monoclinic HfO2(-111) hydroxylated to 2.3 terminal OH/nm² and 2.3 bridging OH/nm², reaction O-H* + NbF5 → O-NbF4* + HF (first ligand exchange), A_cell = 1.31 nm² by r2SCAN+rVV10 (remark: not checked against measurements; other bonds change too) => adsorption energy prior to reaction (negative values indicate binding) -3.67 eV
an O vacancy with added N near the interface of SiO2 on the polar faces of Al0.25Ga0.75N, 1.0 Å into the amorphous SiO2 from interface 1, the metal face, (0001), of Al0.25Ga0.75N against SiO2 by HSE06 (remark: one site in one model) => net magnetic moment (spin only) in charge state +3 0.00 μB, minimum bond length at the N atom (N–O bond), charge state +3 1.207 Å, IAO charge on the nitrogen atom (q = +3) -0.10 e
β-ZrF4 (100) facet, reaction Zr* + 4 F* + N2H4(g) → Zr vacancy + ZrF4(N2H4)(g) at a top Zr atom (originally bonded to 6 F), 1.54 nm² slab cell by r2SCAN+rVV10 (remark: not checked against measurements) => overall reaction energy per atom removed 2.34 eV
bare monoclinic-phase ZrO2 (-111) substrate, surface Zr atom (bonded to 6 O, and to P of the adsorbate; 1.1 Å below the adsorbate-free surface's top heavy atom) beside intact adsorbed PH3, surface coverage 0.75 nm⁻² by r2SCAN ΔSCF on r2SCAN+rVV10 geometries (remark: its lab check passed, but had no case like this; less sure for a transition metal in a compound) => ΔEB(Zr 3d5/2) relative to the substrate line 0.12 eV, initial-state contribution to the Zr 3d5/2 core-level shift relative to the substrate peak 0.13 eV, Zr 3d5/2 core-level shift from the substrate line (final-state part only) -0.01 eV
amorphous In-Ga-Zn oxide (In:Ga:Zn = 3:2:1), Ga atom (with a share of the trapped electrons; neighbours O at 1.84, 1.93 and 2.01 Å; nearest metal Zn at 2.39 Å; 1.67 Å from the defect) at an O vacancy with one H 3.5 Å away (charge -1; as H on metal; the missing O was bonded to 1 Ga and 3 Zn; the metals nearest to the vacant site are Zn at 1.5 Å, Ga at 1.7 Å, Zn at 2.0 Å, In at 3.3 Å and Ga at 3.5 Å) by r2SCAN (remark: a learned potential made the glass; metals trap two of the electrons, and in HSE06 such forms are almost never as stable as charge +1) => Δns in the atomic sphere relative to the same atom without the defect 0.13
Cu(P(CH3)3)(acac) adsorbed on Al-terminated θ-CuAl2(001) precovered with 2.7 CH3CH(CH2)CH3 per nm², 1.83 nm² cell, acac: acetylacetonate by rev-vdW-DF2 (remark: the surface itself rearranges; a bond is so stretched that an adsorbate may be little more than its pieces; the layer rearranges into a higher form than its reference, and a lower one may exist; an adsorbed state may be short-lived; it may split as it lands; the search may have missed a lower arrangement of the layer) => q_ads (Bader) -2.86 e, Δφ on adsorption -0.59 eV, maximum harmonic vibrational wavenumber of the adsorbate 3081 cm^-1
Hf_In near the a-HfO2/a-In3GaZn2O8 interface, 6-coordinated site (all O) in amorphous In3GaZn2O8, 6.6 Å away from interface 1 by HISS (remark: one site in one model; shallow levels aren't counted) => thermodynamically stable charge state for all Fermi levels in the gap of amorphous In3GaZn2O8 1 e
amorphous In-Zn mixed oxide with a molar In-to-Zn ratio of 2:1, O atom (bonded to 2 In and 2 Zn; 3.14 Å from the defect) at an O vacancy holding one H (charge +1; as H on metal; the missing O was bonded to 2 In and 2 Zn; nearest metals Zn at 2.2 Å, Zn at 2.3 Å, In at 2.3 Å, In at 2.6 Å and In at 3.0 Å) by r2SCAN (remark: such values missed their lab check; a learned potential made the glass) => ¹⁷O quadrupolar coupling constant C_Q 1.45 MHz, η (EFG) 0.68
polar Pca2_1 Hf0.5Zr0.5O2(001) slab between the (110) faces of two tungsten electrodes shorted together, 8 cation planes thick, ordered alloy, bcc W strained to fit the film, abrupt single-domain model, polarization counted from cubic fluorite, with Ta in place of all the outermost cations and 1/2 O added for each outermost cation at its top interface, at the bottom electrode by TASK on r2SCAN+rVV10 geometries (remark: the same calculation in r2SCAN+rVV10 missed its lab check; includes any change in the interface's bonding) => change in the interfacial barrier EC − EF on ferroelectric switching (P away from minus toward the electrode) -0.59 eV
NH3 on Me-amd-precovered Ru(10-15) (2.4 Me-amd/nm²), 1.69 nm² cell, Me-amd: N,N'-dimethylacetamidinate by rev-vdW-DF2 (remark: this method missed its lab check on clean surfaces; the clean surface's cell may differ in width) => coverage-induced change in adsorption energy from the clean surface (positive if weaker) 0.42 eV
wurtzite AlN (P63mc), Mg on Al's site next to Mg on Al's site, charge +1, spin 3/2, about C1 symmetry, nucleus: Al with 4 N at 1.87 to 1.90 Å, 3.75 Å from the atom with the most spin by r2SCAN on HSE06 geometries => ²⁷Al nuclear quadrupole coupling constant (NQCC) 3.98 MHz, net spin within the atom's Voronoi cell -0.004 electrons
dissociation of SiI3* into SiI2* and I* on the Si-terminated HfSi(210) surface (lattice parameters b < c < a) by harmonic transition-state theory on r2SCAN+rVV10//rev-vdW-DF2 (remark: the same calculation in rev-vdW-DF2 missed its lab check on barriers; further bonds break past the saddle) => log10 of the site-normalized backward rate constant in s⁻¹ at unit coverages, 300 °C 7.7
Rh(C2H4)2Cp adsorbed on Rh(111) precovered with 7.6 CO per nm², 1.57 nm² cell by rev-vdW-DF2 (remark: this method missed its lab check on clean surfaces) => formation energy (against Rh(C2H4)2Cp(g)) -2.17 eV, coverage-induced change in adsorption energy from the clean surface (positive if weaker) -0.77 eV
bare tetragonal SrTiO3(001), SrO-ended, ordered monolayer of the phosphonic acid C10H6F17O3P (R-PO(OH)2 → RPO3H* + H*, R = 1H,1H,2H,2H-perfluorodecyl, H* on a surface anion) by rev-vdW-DF2 (remark: this kind of calculation missed its lab check; at one density or more, protons moved, so the layer isn't quite the equation's product; at one density or more, includes a rearrangement of the surface) => packing density with the lowest energy per molecule among 1.65, 2.2 and 3.3 2.20 molecules/nm²
gaseous HfH2Cl, name: chlorodihydridohafnium by binary-encounter-Bethe (BEB) theory on G0W0 levels//ωB97X-D3(BJ) (remark: not checked against measurements) => electron-impact TICS at 50 eV 9.42 Å², electron-impact TICS at 70 eV 9.52 Å², electron-impact TICS at 100 eV 8.93 Å², electron-impact TICS at 200 eV 6.76 Å², electron-impact TICS at 500 eV 3.84 Å², electron-impact TICS at 1000 eV 2.30 Å²
cassiterite (tin dioxide), Co-for-Sn substitution (CoSn), N↑ − N↓ equivalent to 3 μB at q = 0 and 4 μB at q = -1, higher-lying local minimum at q = 0 by HISS (remark: this method missed its lab check) => (−/0) thermodynamic transition level above the valence band edge 0.95 eV, (−/0) thermodynamic transition level below the conduction band edge 3.10 eV